trigonal AlGaIn6N8 (P3m1, no. 156), -4.5% uniaxial deformation along [0001]; PBEsol; strain energy: 18.49 meV atom⁻¹; axial stress under uniaxial loading (tensile positive): -8.625 GPa
tetragonal MoWO6 (P4/n, no. 85), +1% uniaxial deformation along [100]; PET-OMat-S (machine-learned potential); strain energy: 0.601 meV atom⁻¹; axial stress under uniaxial loading (tensile positive): 1.450 GPa
copper monotelluride, 2D form, +1.5% in-plane biaxial strain; PBE (remark: doubtful); strain energy: 2.219 meV atom⁻¹
tetragonal Ge9Si (I-4m2, no. 119), +2.4% biaxial strain parallel to (001); Tersoff (force field); strain energy: 11.81 meV atom⁻¹; mean in-plane stress (negative in compression): 3.412 GPa
trigonal Zn3SSeTe (P3m1, no. 156), +1.5% biaxial strain parallel to (0001); PET-OMat-S (machine-learned potential); strain energy: 3.493 meV atom⁻¹; mean in-plane stress (negative in compression): 1.512 GPa
CoAgAl (I4mm), -1.6% uniaxial strain along [001]; PET-OMAD-S (machine-learned potential); strain energy: 0.917 meV atom⁻¹; axial stress under uniaxial loading (tensile positive): -1.321 GPa
cubic Ga3AlSb4 (P-43m, no. 215), -2.4% uniaxial deformation along [111]; PBE; strain energy: 4.754 meV atom⁻¹; axial stress under uniaxial loading (tensile positive): -2.084 GPa
monoclinic SnGeS2Se2 (Pm, no. 6), +0.8% uniaxial deformation along [001]; PBE+D3(BJ); strain energy: 0.486 meV atom⁻¹; axial stress under uniaxial loading (tensile positive): 0.863 GPa
rhombohedral Si5C3Ge2 (R3m, no. 160), shear strain of +1.12% between the [0001] and [1-100] directions; PET-OMAD-S (machine-learned potential); strain energy: 0.307 meV atom⁻¹; stress in shear: 0.667 GPa
tetragonal Al3In2As5 (I-4m2, no. 119), shear strain of +0.75% between the [100] and [001] directions; PET-OMat-S+D3(BJ) (machine-learned potential); strain energy: 0.197 meV atom⁻¹; stress in shear: 0.329 GPa
monoclinic Ti3Nb5N8 (P2/m, no. 10), -3% uniaxial deformation along [010]; MACE-MPA-0 (machine-learned potential); strain energy: 8.086 meV atom⁻¹; axial stress under uniaxial loading (tensile positive): -8.553 GPa
graphite (C) (P63/mmc), +2.25% shear strain between [1-100] and [11-20]; rVV10; strain energy: 6.013 meV atom⁻¹; stress in shear: 9.614 GPa
hexagonal Nb3CN2 (P-6m2, no. 187), -1.5% biaxial strain parallel to (0001); PET-OMat-S (machine-learned potential); strain energy: 10.15 meV atom⁻¹; mean in-plane stress (negative in compression): -9.763 GPa
monoclinic ZnCdMg6O8 (P2/m, no. 10), +0.5% biaxial strain parallel to (010); PBEsol; strain energy: 0.378 meV atom⁻¹; mean in-plane stress (negative in compression): 1.649 GPa
trigonal Ge5Si (P3m1, no. 156), under biaxial strain of +2% in the (0001) plane, other dimensions fixed; Tersoff (force field); strain energy: 10.71 meV atom⁻¹; mean in-plane stress (negative in compression): 3.706 GPa
BC8 silicon, +1% biaxial strain parallel to (001); EDIP (force field); strain energy: 0.625 meV atom⁻¹; mean in-plane stress (negative in compression): 0.536 GPa
rhombohedral Al2AsSb (R3m, no. 160), -1.5% biaxial strain parallel to (0001); LDA (remark: doubtful); strain energy: 5.096 meV atom⁻¹
InAlP2 (P-4m2), +2% uniaxial strain along [001], other dimensions held; r2SCAN; strain energy: 3.223 meV atom⁻¹; axial stress under uniaxial loading (tensile positive): 2.253 GPa
rhombohedral ZnMg3O4 (R3m, no. 160), +2% biaxial strain parallel to (0001); PBE; strain energy: 8.127 meV atom⁻¹; mean in-plane stress (negative in compression): 6.693 GPa
cubic perovskite barium titanate, shear strain of +0.75% between the [110] and [001] directions; PBE (remark: doubtful: it includes the strain energy of another functional's geometry); strain energy: 0.306 meV atom⁻¹
monoclinic Zr5CN4 (C2/m, no. 12), +2% biaxial strain parallel to (100); MACE-MPA-0 (machine-learned potential); strain energy: 14.36 meV atom⁻¹; mean in-plane stress (negative in compression): 8.996 GPa
Mo6PtAl (Pm-3), +2% uniaxial strain along [001], other dimensions held; SevenNet-0 (machine-learned potential); strain energy: 8.199 meV atom⁻¹; axial stress under uniaxial loading (tensile positive): 8.222 GPa
trigonal SnSi5Ge6 (P3m1, no. 156), -1.5% biaxial strain parallel to (0001); PET-OMat-S (machine-learned potential); strain energy: 5.235 meV atom⁻¹; mean in-plane stress (negative in compression): -2.496 GPa
BaSrTi2O6 (I4mm), +3.6% shear strain between [100] and [001]; rigid-ion Morse (force field) (remark: doubtful); strain energy: 6.473 meV atom⁻¹; stress in shear: 4.624 GPa